GGA-PBE run on tetragonal GeGa2Te4 [I-4m2] finished: volume per atom = 28.2 Å^3/atom
r²SCAN run on Si5C3 [Pm], -1% uniaxial strain along [100] finished: volume per atom = 12.6 Å^3/atom